| compound | symmetry | system | functional | remark | nuclear quadrupole coupling constant of ⁵⁵Mn [MHz] |
|---|---|---|---|---|---|
| wurtzite GaN | P6_3mc | defect pair of manganese on the gallium site and calcium on the gallium site, charge -1, spin 2, about Cs symmetry, nucleus: Mn with 4 N at 1.87 to 2.04 Å, part of the defect and with the most spin | DD-PBE0 on HSE06 geometries | not checked against measurements | 44.2 |